When intermediate 1 for oxidative attack of H2O2 on the Ge-Si bond of Ge(SiH3)(OH)2-SiH3 (SiGe model cluster) in aqueous solution (no further explicit waters, etchant at 1 mol/L, multistep oxidation; at this point: adduct) is calculated with ωB97M-V/SMD//B3LYP-D4, the Ge-Si Wiberg bond order (bond to the leaving group) is 0.94, the intrinsic atomic orbital charge on the central Ge is 0.84 e and the intrinsic atomic orbital charge on the leaving Si is 0.42 e.
When a Si atom (in SiH4, which has no bond to the surface; bonded to 4 H) of reacted Si2H6 (split into H4Si (with no bond to the surface) and FH2Si (with F from the slab, on Si)) on fluorine-passivated Si(100)-2×1 surface with a single F on every dimer atom (areal coverage of 0.85 per square nanometer) is calculated with HSE06 ΔSCF on r2SCAN+rVV10 geometries (remark: not checked against measurements; other products may be lower), the core-level Si 2p3/2 binding-energy shift (relative to Si bonded to 3 H and Si in gaseous Si2H6) is -0.03 eV.
When cubic elemental ruthenium (Ru) (Fm-3m) (under (111)[1-10] shear, all other stress components relaxed) is calculated with r2SCAN meta-GGA, the strain energy (at 1.4% shear strain) is 1.3 meV/atom, the strain energy (at 3.5% shear strain) is 7.9 meV/atom and the strain energy (at 7% shear strain) is 31.6 meV/atom.
We ran rev-vdW-DF2 on an ordered monolayer of the sulfonic acid C10H5F17O3S (R-SO3H → RSO3* + ½ H2, R = 1H,1H,2H,2H-perfluorodecyl) on bare Co(0001) surface (areal density 3.81 nm⁻², 2-molecule supercell) (remark: this kind of calculation missed its lab check) and found that its monolayer thickness (from the uncoated surface's top atom to the molecules', not counting H) is 15.5 Å.
When Nb on Sn's site next to a vacancy of Sn in rutile SnO2 (P42/mnm) (charge -2, spin 1/2, about C1 symmetry, nucleus: O with 2 Sn at 2.06 to 2.10 Å, with the most spin) is calculated with HSE06 hybrid DFT, the isotropic ¹⁷O hyperfine coupling a is -50.1 MHz, the axial ¹⁷O hyperfine coupling b (A∥ = a + 2b) is -133 MHz, the quadrupole coupling eQVzz/h of ¹⁷O is -14.2 MHz, the field-gradient asymmetry η is 0.69, the net spin on the atom (in its Voronoi cell) is 0.912 electrons and the net s spin on the atom (in its PAW sphere) is 0.013 electrons.
When an F atom (bonded to Cl; accepting an H bond from O) of intact adsorbed ClF3 on hydroxyl-terminated wurtzite ZnO(0001) with bridging OH at a surface density of 5.6 nm⁻² (areal coverage of 0.92 per square nanometer) is calculated with PBEsol ΔSCF on r2SCAN+rVV10 geometries (remark: its lab check passed, but had no case like this; the slab has an unscreened polarization field; partly dissociated, with a bond stretched by over 18%; the slab's own field lowers the top's lines by roughly 0.2 eV against the substrate's; at best metastable, as a reacted form is lower; a bond of the surface opens; less sure, as electrons probably drifted into a level that the hole pulls down), the core-level F 1s binding energy (from the vacuum level of the adsorbate-free surface, calibrated to one measured line) is 686.67 eV.
When a defect pair of interstitial carbon and scandium replacing silicon in 4H-carborundum (P63mc) (4H polytype, charge -2, spin 1/2, on the quasi-cubic site of Si, about Cs symmetry, nucleus: Si with 4 C at 1.86 to 1.89 Å, 4.41 Å from the atom with the most spin, mean of 2 alike) is calculated with PBEsol on HSE06 geometries (remark: the isotropic part lacks core polarization), the isotropic ²⁹Si hyperfine coupling a is -13.1 MHz and the axial ²⁹Si hyperfine coupling b (A∥ = a + 2b) is -1.60 MHz.
When Pt on C's site in C (Fd-3m) (charge +1, spin 1/2, about C3v symmetry, nucleus: C with 4 C at 1.52 to 1.55 Å, 5.45 Å from the atom with the most spin, mean of 3 alike) is calculated with HSE06 hybrid DFT, the isotropic ¹³C hyperfine coupling a is 10.7 MHz, the axial ¹³C hyperfine coupling b (A∥ = a + 2b) is 1.35 MHz, the net spin on the atom (in its Voronoi cell) is 0.010 electrons, the net s spin on the atom (in its PAW sphere) is 0.002 electrons and the net p spin on the atom (in its PAW sphere) is 0.006 electrons.
We ran PBEsol (partly with r2SCAN force constants) + T-matrix and Boltzmann transport on Au on Si's site in zinc-blende GeSi (F-43m) (ordered model, charge +1, no free-carrier scattering, 1e20 defects/cm³) (remark: the same calculation in r2SCAN missed its lab check on dopants that give free carriers; rough, as its electronic state depends on the k-points; the real, disordered material conducts heat much less well; the force constants are rough) and found that its lattice thermal conductivity at 300 K (free paths limited by boundaries to 20 nm) is 6.01 W/(m K), its lattice thermal conductivity at 300 K (free paths limited by boundaries to 100 nm) is 10.0 W/(m K) and its lattice thermal conductivity at 300 K (free paths limited by boundaries to 1000 nm) is 13.1 W/(m K).
We ran PBE0-D3(BJ)//ωB97X-D3(BJ) on the gas-phase dissociative electron attachment e⁻ + Zr(OMe)4(SMe2) → Zr(OMe)3(SMe2) + OCH3⁻ (remark: not checked against measurements) and found that its thermochemical threshold energy at 0 K is 3.23 eV.
When an O atom (bonded to 2 In and 1 Zn; 1.54 Å from the defect) at interstitial H (charge -1; as a hydroxyl; nearest metals In at 2.6 Å, In at 2.6 Å, In at 2.7 Å, In at 2.8 Å and In at 3.1 Å) in amorphous In-Ga-Zn-O (In:Ga:Zn = 10:1:1) is calculated with HSE06 on r2SCAN geometries (remark: such values missed their lab check; a learned potential made the glass; it may ionize in a larger cell; metals trap two of the electrons, and in HSE06 such forms are almost never as stable as charge +1; the sign means little, as η is near 1), the quadrupole coupling C_Q of ¹⁷O is 5.25 MHz.
We ran r2SCAN meta-GGA on an O atom (bonded to 2 In, 1 Ga and 1 Zn; to 2 In and 1 Ga without the defect; 3.26 Å from the defect) at interstitial H (charge -1; as a hydroxyl; nearest metals In at 2.5 Å, Zn at 2.6 Å, In at 2.7 Å, In at 2.7 Å and Zn at 2.8 Å) in amorphous In-Ga-Zn-O (In:Ga:Zn = 1:2:1) (remark: not checked against measurements; a learned potential made the glass; it may ionize in a larger cell; metals trap two of the electrons, and in HSE06 such forms are almost never as stable as charge +1; includes a lasting rearrangement of the glass; without the cell's charged background, about 0.2 eV higher per unit of positive charge; with the core hole its sign may differ) and found that its initial-state O 1s binding-energy shift (relative to its element's mean in the defect-free film) is 0.25 eV and its initial-state O 1s binding-energy shift (relative to the same atom without the defect) is 0.29 eV.
We ran HSE06 hybrid DFT on a defect pair of tungsten replacing hafnium and tin replacing hafnium in baddeleyite-type hafnium dioxide (charge -2, spin 1, about C1 symmetry, nucleus: O with 2 Hf at 2.05 to 2.09 Å and 1 W at 2.08 Å, 2.08 Å from the atom with the most spin) and found that its isotropic ¹⁷O hyperfine coupling a is 2.33 MHz, its axial ¹⁷O hyperfine coupling b (A∥ = a + 2b) is -2.77 MHz, its quadrupole coupling eQVzz/h of ¹⁷O is -3.05 MHz, its field-gradient asymmetry η is 0.48, its net spin on the atom (in its Voronoi cell) is 0.079 electrons and its net s spin on the atom (in its PAW sphere) is -0.001 electrons.
When the band of the Si-O stretch of O bonded to Hf and Si (the lower in wavenumber of 2 such; one mode per cell) at the reacting site after the step (O)2Hf(NEtMe)2* + H2O → (O)2Hf(NEtMe)(OH)* + HNEtMe (earlier: Hf(NEtMe)4 binds at O-H and loses NEtMe as HNEtMe, then the grafted group loses NEtMe as HNEtMe to another O-H) on amorphous SiO2 slab bearing 4.1 OH per square nanometer of surface (simulation cell of 1.5 nm²) is calculated with r2SCAN+rVV10 (remark: one small patch, and a learned potential made the glass; the product may have lower forms), the mean length of the stretching bonds is 1.603 Å and the Cartesian force constant between the bond's two atoms (along the bond) is 27.5 eV/Å².
We ran optB88-vdW//rev-vdW-DF2 on the elementary step Ir(MeNC(Me)NMe)(CO)2* → Ir(CH3NC(CH3)NCH2)(CO)2* + H* on a CO-precovered (5.6 nm⁻²) Ir(111) slab (1.61 nm² cell, Me-amd: N,N'-dimethylacetamidinate) (remark: the same calculation in rev-vdW-DF2 missed its lab check on clean surfaces' barriers) and found that its activation barrier from the adsorbed reactant is 0.93 eV.
We ran r2SCAN+rVV10//rev-vdW-DF2 on CH3 adsorbed on Al-terminated θ-CuAl2(001) precovered with 2.2 Me-amd per nm² (1.83 nm² cell, Me-amd: N,N'-dimethylacetamidinate) (remark: the same calculation in rev-vdW-DF2 missed its lab check on clean surfaces; the layer has a lower arrangement that the search missed; the clean surface's cell may differ in width) and found that its change in adsorption energy from the clean surface (positive if weaker) is -0.08 eV.
We ran optB88-vdW//rev-vdW-DF2 on HCOOH(ads) → HCO(ads) + OH(ads) on F-covered Mo(321), initial F coverage 10.8 atoms nm⁻² (A = 1.11 nm²) (remark: the same calculation in rev-vdW-DF2 missed its lab check on clean surfaces' barriers) and found that its activation barrier from the adsorbed reactant is 0.51 eV and its energy of the transition state less that on the clean surface, both relative to the gas is 1.33 eV.
We ran LAK on r2SCAN geometries on an In atom (neighbours O at 2.09, 2.09, 2.16, 2.24, 2.24 and 2.29 Å; nearest metal Ga at 3.02 Å; 4.97 Å from the defect) at an O vacancy with one H 2.3 Å away (charge 0; as H on metal; the missing O was bonded to 1 Ga and 2 Zn; the metals nearest to the vacant site are Ga at 1.7 Å, Zn at 1.8 Å, Zn at 2.2 Å, Zn at 2.6 Å and Ga at 3.2 Å) in amorphous In-Ga-Zn oxide (In:Ga:Zn = 1:3:6) (remark: a learned potential made the glass; this form is never the stable one in HSE06) and found that its net s spin on the atom (in its PAW sphere) is 0.003 electrons, its net p spin on the atom (in its PAW sphere) is 0.002 electrons and its net d spin on the atom (in its PAW sphere) is 0.001 electrons.
We ran r2SCAN+rVV10 on polar orthorhombic (Pca21) HfO2 with Ba on 6.25% of the cation sites and compensating vacancies on 3.12% of the O sites (clamped to the polar phase's (001) plane at 0% biaxial strain, in its own lowest orientation, one quasi-random Hf30Ba2O62 cell) and found that its mean Bader charge of Ba is 1.53 e, its mean Bader charge of Hf is 2.72 e and its mean Bader charge of O is -1.36 e.
When an O atom (bonded to 3 Ga and 1 Zn; 3.53 Å from the defect) at an O vacancy (charge +2; the missing O was bonded to 1 Ga and 3 Zn; nearest metals Ga at 2.1 Å, Zn at 2.2 Å, Zn at 2.3 Å, Zn at 2.4 Å and Zn at 3.7 Å) in gallium zinc oxide (amorphous, 1 Ga per 1 Zn) is calculated with r2SCAN meta-GGA (remark: not checked against measurements; a learned potential made the glass; without the cell's charged background, about 0.2 eV higher per unit of positive charge; with the core hole its sign may differ), the initial-state O 1s binding-energy shift (relative to its element's mean in the defect-free film) is 0.07 eV and the initial-state O 1s binding-energy shift (relative to the same atom without the defect) is 0.23 eV.
When a defect pair of an oxygen monovacancy and aluminum replacing zirconium in ordered Hf0.5Zr0.5O2 (Pc) (spin-1/2 center of approximate C1 symmetry in the 0 charge state, on the O site bonded to 2 Hf and 2 Zr (mean bond length 2.19 Å), polar o-phase, Hf and Zr ordered on alternate (001) planes) is calculated with DD-PBE0 on HSE06 geometries, the net spin on all the Al atoms is 0.00 electrons, the net spin on all the Hf atoms is 0.32 electrons, the net spin on all the O atoms is 0.31 electrons and the net spin on all the Zr atoms is 0.37 electrons.
When a surface Ti atom (bonded to 5 O, and to N of the adsorbate; 1.6 Å below the adsorbate-free surface's top heavy atom) beside intact adsorbed BuNH2 on hydroxylated anatase TiO2(001) slab with 4.7 terminally bound OH per nm² of surface (areal coverage of 0.78 per square nanometer) is calculated with r2SCAN ΔSCF on r2SCAN+rVV10 geometries (remark: the real surface's full reconstruction is left out; at best metastable, as a reacted form is lower; less sure for a transition metal in a compound), the core-level Ti 2p3/2 binding-energy shift (relative to the substrate's own line) is -0.15 eV, the initial-state part of the Ti 2p3/2 shift (relative to the substrate's own line) is -0.28 eV and the final-state (screening) part of the Ti 2p3/2 shift (relative to the substrate's own line) is 0.13 eV.
We ran B2GP-PLYP-D3(BJ)//ωB97X-D3(BJ) on gaseous Co(NH2)(iPr-amd)⁺ (quintet, cation of: amido(N,N'-diisopropylacetamidinato)cobalt) (remark: the triplet is spin-contaminated, so the true gap may differ much; a ground state's spin is unsure) and found that its electronic energy of the triplet relative to the quintet is 0.05 eV.
We ran r2SCAN+rVV10 on rescaled r2SCAN geometries on iodine at an interstitial site in tetragonal TiAlN2 (I41/amd) (metastable kick-out configuration, I on an N site with that N pushed out, coordinated by 3 Al, 3 Ti and 11 N, N relaxed off-lattice, 0.10 Å from nearest ideal N site) (remark: not checked against measurements; the small cell strains the interstitial, raising its energy) and found that its relative energy (above r2SCAN's most stable site, which has I next to 3 Al and 3 Ti and 11 N, host N displaced off the lattice sites; without zero-point energy) is 0.16 eV.
When an In atom (bonded to 5 O; 2.79 Å from the defect) at interstitial H (charge -1; as a hydroxyl; nearest metals Ga at 2.3 Å, Zn at 2.6 Å, Ga at 2.6 Å, In at 2.8 Å and In at 2.8 Å) in amorphous In-Ga-Zn oxide (In:Ga:Zn = 2:1:3) is calculated with HSE06 on r2SCAN geometries (remark: such values missed their lab check, which had only other elements; a learned potential made the glass; metals trap two of the electrons, and in HSE06 such forms are almost never as stable as charge +1; includes a lasting rearrangement of the glass), the quadrupole coupling C_Q of ¹¹⁵In is 220 MHz.
We ran r2SCAN meta-GGA on the F-43m phase of AlP with Cd-for-Al substitution at 6.25% of the Al positions (doping level 1.5×10²¹ cm⁻³) (ordered neutral dopants, r2SCAN lattice parameters of the pristine host, site symmetry -43m) (remark: not checked against measurements) and found that its mean nearest-neighbor distance of Cd is 2.517 Å, its displacement of Cd from the lattice site is 0.00 Å and its mean nearest-neighbor distance of the replaced atom in the undoped host is 2.372 Å.
When a surface O atom (bonded to H and In, and to Hf of the adsorbate; 0.2 Å above the adsorbate-free surface's top heavy atom) beside the adsorbed product of the step O-HfCl3* + H2O → O-HfCl2(OH)* + HCl (earlier: HfCl4 binds at O-H and loses Cl as HCl) on amorphous InGaZnO4 bearing 6.9 OH groups per square nanometer (areal coverage of 0.86 per square nanometer) is calculated with HSE06 ΔSCF on r2SCAN+rVV10 geometries (remark: its lab check passed, but had no case like this; one small patch, and a learned potential made the glass; the surface is metastable, as it has a lower form; the product may have lower forms), the core-level O 1s binding energy (from the vacuum level of the adsorbate-free surface, calibrated to one measured line) is 536.51 eV and the core-level O 1s binding-energy shift (relative to the substrate's own line) is 1.98 eV.
We ran HSE06 on r2SCAN+rVV10 geometries on t-phase HfO2 (space group P42/nmc) with 3.12 cation% Sc and 3.12 cation% V (relaxed lattice parameters and positions (zero stress), one Hf30ScVO64 SQS, no configurational averaging) (remark: not checked against measurements) and found that its calculated band gap (counting any defect levels) is 3.95 eV.
When iridium replacing aluminum in sapphire (aluminium oxide) (charge -1, spin 1/2, about C1 symmetry, nucleus: O with 3 Al at 1.77 to 1.89 Å and 1 Ir at 2.20 Å, 2.2 Å from the atom with the most spin) is calculated with r2SCAN on HSE06 geometries, the quadrupole coupling eQVzz/h of ¹⁷O is 2.11 MHz and the net spin on the atom (in its Voronoi cell) is 0.108 electrons.
We ran RPBE on rescaled rev-vdW-DF2 geometries on Rh(100) with subsurface interstitial F (weakest-bound F at 10.4 atoms/nm² (6/cell), most stable site at 2.15–4.3 Å depth, others still adsorbed) (remark: the same calculation in rev-vdW-DF2 missed its lab check on pure metals) and found that its energy relative to F on the surface is 4.53 eV.
We ran HSE06 on r2SCAN geometries on a Ga atom (bonded to 4 O; to 5 O without the defect; 3.94 Å from the defect) at an O vacancy (charge 0; the missing O was bonded to 1 In and 2 Ga; nearest metals In at 1.4 Å, Ga at 1.5 Å, Ga at 2.5 Å, In at 3.4 Å and Ga at 3.6 Å) in indium gallium oxide (amorphous, 1 In per 5 Ga) (remark: such values missed their lab check; a learned potential made the glass) and found that its quadrupole coupling C_Q of ⁷¹Ga is -13.3 MHz.
When SiH2(NEt2)2 adsorbed on bare TiN(111), ending in Ti (undissociated, 0.68 molecules/nm²) is calculated with vdW-DF2 (remark: the same calculation in r2SCAN+rVV10 missed its lab check; at best metastable, as a reacted form is lower in r2SCAN+rVV10), the adsorption energy (negative if bound) is -2.19 eV.